Relaxed structures from a DFT study of a Ga vacancy near the interface of pseudomorphic Al0.5Ga0.5N on GaN(0001)

They can include metastable forms and reference structures, such as a clean host or a free molecule. Learned potentials proposed many of the starting structures, and made any amorphous part.

A periodic cell (Al80Ga239N320, net moment 3 μB), relaxed in HSE06:
639
Lattice="12.7344 11.0283 0 -12.7344 11.0283 0 0 0 25.6158" pbc="T T T"
N 0.001 1.839 0.725
N -4.779 4.595 0.681
N -1.591 4.597 0.725
N 1.589 4.594 0.68
N 4.777 4.597 0.724
N -6.37 7.351 0.681
N -3.183 7.354 0.725
N -0.003 7.352 0.68
N 3.185 7.354 0.724
N 6.365 7.352 0.68
N -11.142 10.11 0.725
N -7.962 10.108 0.68
N -4.774 10.11 0.725
N -1.595 10.109 0.681
N 1.593 10.111 0.725
N 4.773 10.109 0.68
N 7.96 10.111 0.726
N 11.14 10.108 0.681
N -9.554 12.865 0.68
N -6.366 12.868 0.725
N -3.186 12.866 0.68
N 0.001 12.868 0.726
N 3.181 12.866 0.681
N 6.368 12.868 0.726
N 9.547 12.866 0.681
N -4.778 15.623 0.68
N -1.59 15.625 0.726
N 1.589 15.623 0.681
N 4.777 15.625 0.726
N -3.182 18.382 0.725
N -0.003 18.379 0.681
N 3.185 18.381 0.726
Ga -3.19 3.674 1.332
Ga 0.004 3.679 1.344
Ga 3.178 3.674 1.331
Ga -4.781 6.431 1.333
Ga -1.588 6.437 1.345
Ga 1.586 6.431 1.331
Ga 4.78 6.437 1.344
Ga -9.547 9.193 1.345
Ga -6.373 9.187 1.332
Ga -3.179 9.193 1.347
Ga -0.006 9.188 1.332
Ga 3.188 9.195 1.345
Ga 6.362 9.188 1.332
Ga 9.555 9.194 1.347
Ga -11.139 11.95 1.344
Ga -7.964 11.944 1.331
Ga -1.597 11.945 1.333
Ga 4.77 11.945 1.333
Ga 11.136 11.944 1.331
Ga -4.77 11.95 1.345
Ga 1.596 11.951 1.347
Ga 7.963 11.951 1.347
Ga -6.362 14.708 1.344
Ga -3.189 14.702 1.332
Ga 0.004 14.708 1.347
Ga 3.178 14.702 1.334
Ga 6.371 14.708 1.347
Ga -4.781 17.459 1.331
Ga -1.587 17.465 1.347
Ga 1.586 17.459 1.334
Ga 4.78 17.465 1.347
Ga -0.006 20.216 1.332
N -3.187 3.675 3.294
N 0 3.678 3.301
N 3.181 3.675 3.293
N -4.778 6.432 3.295
N -1.591 6.435 3.301
N 1.588 6.433 3.293
N 4.777 6.435 3.301
N -9.55 9.191 3.301
N -6.369 9.189 3.294
N -3.182 9.192 3.303
N -0.003 9.191 3.294
N 3.185 9.194 3.301
N 6.365 9.191 3.294
N 9.551 9.192 3.303
N -11.142 11.948 3.301
N -7.961 11.946 3.293
N -4.773 11.948 3.301
N -1.594 11.947 3.295
N 1.593 11.949 3.303
N 4.773 11.947 3.295
N 7.96 11.949 3.303
N 11.138 11.946 3.293
N -6.365 14.706 3.301
N -3.185 14.703 3.294
N 0.001 14.706 3.303
N 3.181 14.704 3.295
N 6.368 14.706 3.303
N -4.777 17.461 3.293
N -1.591 17.463 3.303
N 1.589 17.461 3.295
N 4.777 17.463 3.303
N -0.003 20.217 3.294
Ga -0.004 1.837 3.924
Ga -4.776 4.596 3.933
Ga -1.595 4.596 3.927
Ga 1.591 4.597 3.928
Ga 4.775 4.596 3.924
Ga -6.367 7.353 3.933
Ga -3.185 7.352 3.93
Ga -0.001 7.354 3.93
Ga 3.182 7.354 3.924
Ga 6.369 7.355 3.93
Ga -11.145 10.107 3.927
Ga -7.959 10.108 3.93
Ga -4.777 10.109 3.929
Ga -1.592 10.111 3.933
Ga 1.59 10.11 3.929
Ga 4.776 10.111 3.932
Ga 7.957 10.11 3.93
Ga 11.142 10.11 3.933
Ga -9.551 12.866 3.928
Ga -6.367 12.865 3.924
Ga -3.183 12.867 3.932
Ga -0.002 12.867 3.93
Ga 3.184 12.868 3.933
Ga 6.365 12.867 3.93
Ga 9.55 12.867 3.933
Ga -4.773 15.625 3.93
Ga -1.593 15.623 3.93
Ga 1.592 15.625 3.934
Ga 4.774 15.623 3.93
Ga -3.185 18.38 3.93
Ga 0 18.381 3.933
Ga 3.182 18.38 3.93
N -0.004 1.836 5.883
N -4.776 4.596 5.892
N -1.595 4.596 5.887
N 1.59 4.596 5.889
N 4.776 4.596 5.887
N -6.367 7.352 5.892
N -3.184 7.352 5.89
N -0.003 7.354 5.888
N 3.182 7.356 5.883
N 6.369 7.355 5.888
N -11.144 10.107 5.887
N -7.959 10.107 5.888
N -4.776 10.108 5.889
N -1.592 10.11 5.892
N 1.59 10.11 5.889
N 4.775 10.111 5.891
N 7.958 10.11 5.89
N 11.142 10.109 5.891
N -9.551 12.865 5.889
N -6.365 12.864 5.883
N -3.184 12.867 5.891
N -0.001 12.867 5.89
N 3.183 12.867 5.892
N 6.366 12.867 5.89
N 9.55 12.867 5.891
N -4.773 15.625 5.888
N -1.593 15.624 5.89
N 1.591 15.624 5.892
N 4.774 15.624 5.89
N -3.185 18.38 5.89
N -0.001 18.381 5.892
N 3.182 18.381 5.891
Ga -3.185 3.677 6.524
Ga -0.006 3.674 6.514
Ga 3.183 3.677 6.506
Ga -4.776 6.434 6.524
Ga -1.593 6.433 6.524
Ga 1.591 6.439 6.514
Ga 4.774 6.44 6.512
Ga -9.552 9.19 6.524
Ga -6.367 9.19 6.524
Ga -3.184 9.19 6.524
Ga -0.001 9.192 6.524
Ga 3.182 9.193 6.523
Ga 6.367 9.192 6.523
Ga 9.549 9.19 6.524
Ga -11.149 11.944 6.514
Ga -7.955 11.945 6.514
Ga -4.775 11.946 6.523
Ga -1.592 11.948 6.524
Ga 1.591 11.948 6.524
Ga 4.775 11.949 6.524
Ga 7.957 11.948 6.524
Ga 11.14 11.947 6.523
Ga -6.363 14.701 6.512
Ga -3.183 14.705 6.523
Ga -0.001 14.705 6.524
Ga 3.183 14.705 6.524
Ga 6.366 14.705 6.524
Ga -4.776 17.462 6.524
Ga -1.593 17.461 6.524
Ga 1.591 17.462 6.525
Ga 4.774 17.462 6.524
Ga -0.001 20.218 6.524
N -3.184 3.676 8.482
N -0.004 3.671 8.472
N 3.184 3.677 8.479
N -4.775 6.434 8.482
N -1.59 6.431 8.486
N 1.594 6.438 8.47
N 4.771 6.44 8.47
N -9.552 9.194 8.486
N -6.368 9.191 8.482
N -3.183 9.189 8.484
N 0 9.19 8.482
N 3.182 9.192 8.483
N 6.365 9.191 8.481
N 9.548 9.189 8.484
N -11.149 11.947 8.472
N -7.954 11.947 8.47
N -4.775 11.946 8.484
N -1.592 11.948 8.482
N 1.591 11.948 8.484
N 4.774 11.949 8.482
N 7.957 11.948 8.484
N 11.14 11.946 8.482
N -6.364 14.699 8.47
N -3.184 14.704 8.481
N -0.001 14.705 8.484
N 3.183 14.706 8.482
N 6.366 14.705 8.484
N -4.779 17.46 8.483
N -1.594 17.462 8.484
N 1.591 17.463 8.482
N 4.774 17.463 8.485
N -0.001 20.219 8.482
Ga -0.004 1.836 9.115
Ga -4.775 4.596 9.115
Ga -1.593 4.592 9.119
Ga 1.595 4.594 9.077
Ga 4.773 4.594 9.074
Ga -6.366 7.353 9.116
Ga -3.184 7.35 9.119
Ga 0.003 7.353 9.116
Ga 3.181 7.354 9.114
Ga 6.365 7.354 9.115
Ga -11.146 10.111 9.119
Ga -7.958 10.112 9.116
Ga -4.776 10.107 9.118
Ga -1.591 10.11 9.115
Ga 1.589 10.111 9.118
Ga 4.776 10.112 9.115
Ga 7.956 10.109 9.118
Ga 11.141 10.109 9.115
Ga -9.551 12.87 9.077
Ga -6.367 12.864 9.114
Ga -3.182 12.867 9.115
Ga -0.002 12.867 9.118
Ga 3.183 12.868 9.116
Ga 6.364 12.867 9.118
Ga 9.549 12.867 9.115
Ga -4.776 15.622 9.115
Ga -1.594 15.623 9.118
Ga 1.592 15.625 9.116
Ga 4.773 15.624 9.118
Ga -3.188 18.379 9.119
Ga -0.001 18.381 9.116
Ga 3.181 18.382 9.119
N 1.4 4.709 10.999
N 4.971 4.709 10.997
N -9.549 12.644 10.999
N -0.013 1.831 11.078
N -4.777 4.596 11.072
N -1.605 4.59 11.08
N -3.185 7.349 11.079
N -6.364 7.35 11.073
N -0.001 7.363 11.074
N 3.18 7.363 11.077
N 6.371 7.364 11.073
N -11.154 10.101 11.08
N -7.951 10.103 11.074
N -4.776 10.104 11.079
N -1.592 10.113 11.072
N 1.587 10.113 11.078
N 4.777 10.115 11.073
N 7.956 10.111 11.078
N 11.14 10.107 11.073
N -6.361 12.859 11.077
N -3.179 12.867 11.073
N -0.003 12.867 11.078
N 3.184 12.87 11.073
N 6.363 12.867 11.078
N 9.549 12.867 11.073
N -4.764 15.622 11.073
N -1.592 15.622 11.078
N 1.594 15.626 11.073
N 4.771 15.623 11.078
N -3.189 18.377 11.079
N -0.001 18.378 11.073
N 3.18 18.381 11.079
Ga -0.025 3.649 11.736
Ga -3.195 3.673 11.72
Ga -4.777 6.43 11.717
Ga -1.589 6.433 11.708
Ga 1.6 6.47 11.747
Ga 4.766 6.475 11.734
Ga -9.55 9.194 11.708
Ga -6.365 9.182 11.72
Ga -3.18 9.189 11.707
Ga -0.005 9.197 11.72
Ga 3.184 9.204 11.709
Ga 6.366 9.198 11.72
Ga 9.548 9.189 11.707
Ga -11.179 11.939 11.736
Ga -7.924 11.937 11.747
Ga -4.764 11.941 11.709
Ga -1.593 11.947 11.718
Ga 4.771 11.95 11.717
Ga 7.957 11.95 11.707
Ga 11.128 11.939 11.72
Ga 1.592 11.952 11.707
Ga -6.337 14.676 11.734
Ga -3.178 14.701 11.72
Ga 0.003 14.707 11.706
Ga 3.18 14.705 11.717
Ga 6.365 14.707 11.706
Ga -4.781 17.459 11.718
Ga -1.593 17.461 11.707
Ga 1.588 17.461 11.717
Ga 4.776 17.463 11.706
Ga -0.01 20.21 11.72
N -3.217 3.658 13.686
N 0.022 3.691 13.67
N -4.806 6.415 13.685
N 1.559 6.425 13.693
N -1.562 6.451 13.662
N 4.805 6.458 13.669
N -9.521 9.208 13.662
N -6.397 9.171 13.686
N -3.153 9.208 13.661
N -0.032 9.176 13.686
N 3.213 9.21 13.662
N 6.336 9.175 13.686
N 9.579 9.208 13.661
N -7.983 11.924 13.693
N -1.623 11.931 13.685
N 4.744 11.931 13.685
N 11.11 11.929 13.686
N -11.12 11.96 13.67
N -4.744 11.964 13.662
N 1.621 11.966 13.661
N 7.988 11.966 13.661
N -6.331 14.718 13.669
N -3.213 14.687 13.686
N 0.03 14.723 13.661
N 3.152 14.688 13.684
N 6.396 14.723 13.661
N -4.807 17.444 13.685
N 1.56 17.444 13.684
N -1.563 17.478 13.661
N 4.805 17.479 13.661
N -0.033 20.199 13.686
N 3.148 3.657 13.806
Ga 0.001 1.839 14.293
Al -4.779 4.594 14.268
Ga -1.593 4.598 14.286
Al 1.606 4.585 14.253
Ga 4.75 4.582 14.255
Al -6.369 7.35 14.268
Ga -3.182 7.354 14.281
Al -0.004 7.354 14.272
Ga 3.185 7.355 14.292
Al 6.366 7.352 14.271
Ga -11.142 10.108 14.285
Al -7.961 10.106 14.272
Ga -4.773 10.11 14.282
Al -1.595 10.11 14.268
Ga 1.593 10.112 14.282
Al 4.773 10.11 14.268
Ga 7.96 10.112 14.282
Al 11.139 10.108 14.268
Al -9.553 12.884 14.253
Ga -6.365 12.868 14.292
Al -3.185 12.866 14.268
Ga 0.002 12.869 14.28
Al 3.181 12.867 14.267
Ga 6.368 12.869 14.28
Al 9.548 12.866 14.269
Al -4.777 15.624 14.271
Ga -1.59 15.625 14.281
Al 1.59 15.623 14.267
Ga 4.776 15.625 14.28
Ga -3.183 18.381 14.28
Al -0.003 18.378 14.268
Ga 3.185 18.382 14.28
N 0.026 1.854 16.245
N -4.81 4.576 16.163
N -1.569 4.613 16.241
N 1.544 4.585 16.169
N 4.813 4.618 16.24
N -6.4 7.332 16.163
N -0.037 7.338 16.166
N 6.336 7.337 16.166
N -3.157 7.369 16.239
N 3.211 7.371 16.244
N -11.117 10.121 16.241
N -7.991 10.086 16.166
N -4.747 10.126 16.239
N -1.626 10.092 16.164
N 1.619 10.127 16.239
N 4.742 10.092 16.164
N 7.987 10.127 16.239
N 11.108 10.09 16.164
N -9.584 12.831 16.169
N -3.217 12.848 16.164
N 3.15 12.848 16.163
N 9.516 12.848 16.164
N -6.338 12.882 16.244
N 0.028 12.884 16.238
N 6.395 12.883 16.238
N -4.805 15.606 16.166
N -1.563 15.64 16.239
N 1.558 15.605 16.163
N 4.803 15.64 16.238
N -3.155 18.397 16.238
N -0.034 18.36 16.163
N 3.211 18.396 16.238
Ga -3.196 3.671 16.808
Al 0.003 3.682 16.805
Ga 3.173 3.671 16.774
Ga -4.786 6.428 16.807
Al -1.589 6.437 16.805
Ga 1.579 6.427 16.808
Al 4.781 6.433 16.802
Al -9.547 9.192 16.804
Ga -6.377 9.184 16.808
Al -3.179 9.194 16.803
Ga -0.011 9.187 16.808
Al 3.188 9.194 16.805
Ga 6.357 9.186 16.808
Al 9.555 9.193 16.803
Al -11.137 11.948 16.805
Ga -7.972 11.94 16.808
Ga -1.602 11.943 16.808
Ga 4.765 11.943 16.807
Ga 11.131 11.942 16.81
Al -4.771 11.95 16.805
Al 1.596 11.951 16.803
Al 7.963 11.951 16.803
Al -6.365 14.711 16.802
Ga -3.193 14.699 16.808
Al 0.005 14.708 16.803
Ga 3.173 14.7 16.807
Al 6.371 14.708 16.803
Ga -4.786 17.457 16.808
Al -1.588 17.464 16.803
Ga 1.581 17.456 16.807
Al 4.78 17.464 16.803
Ga -0.011 20.212 16.808
N 0.03 3.695 18.7
N -1.559 6.454 18.699
N 4.809 6.455 18.698
N -9.518 9.209 18.698
N -3.15 9.21 18.698
N 3.217 9.212 18.699
N 9.583 9.21 18.698
N -11.112 11.965 18.7
N -4.741 11.966 18.699
N 1.625 11.968 18.697
N 7.991 11.967 18.698
N -6.332 14.724 18.698
N 0.033 14.725 18.697
N 6.4 14.724 18.697
N -1.559 17.481 18.697
N 4.808 17.481 18.697
N -3.217 3.658 18.767
N 3.151 3.658 18.754
N -4.808 6.415 18.767
N 1.559 6.418 18.769
N -6.399 9.171 18.767
N -0.033 9.174 18.767
N 6.335 9.173 18.767
N -7.99 11.928 18.769
N -1.624 11.93 18.767
N 4.743 11.93 18.766
N 11.108 11.928 18.768
N -3.215 14.686 18.767
N 3.151 14.687 18.766
N -4.808 17.444 18.767
N 1.559 17.443 18.766
N -0.033 20.199 18.767
Ga 0.007 1.843 19.336
Al -4.782 4.592 19.335
Ga -1.585 4.6 19.336
Al 1.588 4.591 19.328
Ga 4.779 4.598 19.327
Al -6.374 7.349 19.335
Al -0.006 7.35 19.335
Al 6.36 7.349 19.335
Ga -3.176 7.357 19.336
Ga 3.191 7.357 19.335
Ga -11.136 10.114 19.336
Al -7.965 10.106 19.335
Ga -4.768 10.114 19.336
Al -1.598 10.107 19.335
Ga 1.599 10.115 19.336
Al 4.769 10.107 19.335
Ga 7.966 10.114 19.336
Al 11.136 10.106 19.335
Al -9.557 12.866 19.328
Ga -6.36 12.871 19.335
Al -3.19 12.863 19.335
Ga 0.008 12.872 19.336
Al 3.177 12.864 19.335
Ga 6.374 12.872 19.336
Al 9.544 12.863 19.335
Al -4.782 15.62 19.335
Ga -1.584 15.628 19.336
Al 1.585 15.62 19.335
Ga 4.783 15.628 19.336
Ga -3.177 18.385 19.336
Al -0.007 18.377 19.335
Ga 3.191 18.385 19.336
N -4.812 4.575 21.228
N 1.556 4.575 21.224
N -6.403 7.332 21.228
N -0.036 7.333 21.228
N 6.332 7.333 21.228
N -7.995 10.088 21.228
N -1.628 10.09 21.228
N 4.74 10.09 21.228
N 11.107 10.089 21.228
N -9.587 12.847 21.224
N -3.219 12.847 21.228
N 3.148 12.847 21.227
N 9.515 12.847 21.228
N -4.81 15.604 21.228
N 1.556 15.603 21.227
N -0.036 18.36 21.227
N 0.029 1.856 21.297
N -1.563 4.613 21.298
N 4.805 4.613 21.293
N -3.155 7.37 21.297
N 3.213 7.371 21.297
N -11.113 10.126 21.298
N -4.746 10.127 21.297
N 1.621 10.128 21.297
N 7.989 10.127 21.297
N -6.337 12.884 21.297
N 0.03 12.885 21.297
N 6.397 12.884 21.297
N -1.562 15.641 21.297
N 4.805 15.641 21.297
N -3.154 18.398 21.297
N 3.213 18.398 21.297
Ga -3.195 3.671 21.864
Al 0.005 3.68 21.864
Ga 3.173 3.671 21.861
Ga -4.786 6.428 21.864
Al -1.588 6.437 21.866
Ga 1.581 6.427 21.862
Al 4.78 6.436 21.863
Al -9.546 9.193 21.866
Ga -6.378 9.185 21.864
Al -3.179 9.194 21.866
Ga -0.011 9.185 21.864
Al 3.188 9.194 21.865
Ga 6.356 9.185 21.864
Al 9.555 9.194 21.866
Ga -7.97 11.942 21.862
Ga -1.602 11.942 21.864
Ga 4.765 11.942 21.864
Ga 11.132 11.942 21.864
Al -11.137 11.951 21.863
Al -4.771 11.951 21.866
Al 1.596 11.951 21.866
Al 7.963 11.951 21.866
Al -6.364 14.708 21.863
Ga -3.194 14.699 21.864
Al 0.005 14.708 21.866
Ga 3.173 14.699 21.865
Al 6.372 14.708 21.866
Ga -4.786 17.456 21.864
Al -1.587 17.465 21.866
Ga 1.581 17.456 21.864
Al 4.78 17.465 21.866
Ga -0.011 20.213 21.864
N -3.219 3.657 23.823
N 0.035 3.697 23.76
N 3.149 3.657 23.821
N -4.81 6.414 23.823
N 1.557 6.414 23.822
N -1.558 6.454 23.761
N 4.81 6.454 23.76
N -9.516 9.21 23.761
N -6.401 9.171 23.823
N -3.149 9.211 23.761
N -0.034 9.172 23.823
N 3.218 9.212 23.761
N 6.333 9.172 23.823
N 9.585 9.211 23.761
N -7.993 11.928 23.822
N -1.626 11.928 23.823
N 4.741 11.929 23.823
N 11.108 11.928 23.823
N -11.108 11.968 23.76
N -4.74 11.968 23.761
N 1.626 11.969 23.761
N 7.993 11.968 23.761
N -6.333 14.725 23.76
N -3.218 14.685 23.823
N 0.035 14.725 23.761
N 3.149 14.686 23.823
N 6.402 14.725 23.761
N -4.81 17.443 23.823
N 1.557 17.442 23.823
N -1.557 17.482 23.761
N 4.81 17.482 23.761
N -0.035 20.199 23.823
Ga 0.005 1.842 24.387
Al -4.78 4.594 24.398
Ga -1.587 4.599 24.388
Al 1.588 4.594 24.395
Ga 4.78 4.599 24.387
Al -6.371 7.35 24.398
Ga -3.179 7.356 24.389
Al -0.004 7.351 24.396
Ga 3.188 7.356 24.387
Al 6.363 7.351 24.396
Ga -11.138 10.113 24.388
Al -7.963 10.108 24.396
Ga -4.771 10.113 24.388
Al -1.596 10.108 24.398
Ga 1.597 10.113 24.388
Al 4.771 10.108 24.397
Ga 7.964 10.113 24.389
Al 11.138 10.107 24.397
Al -9.555 12.865 24.395
Ga -6.363 12.87 24.387
Al -3.187 12.865 24.397
Ga 0.005 12.87 24.389
Al 3.179 12.865 24.398
Ga 6.372 12.87 24.389
Al 9.546 12.865 24.397
Al -4.78 15.622 24.396
Ga -1.587 15.627 24.389
Al 1.588 15.622 24.398
Ga 4.78 15.627 24.389
Ga -3.179 18.384 24.389
Al -0.004 18.379 24.398
Ga 3.188 18.384 24.389
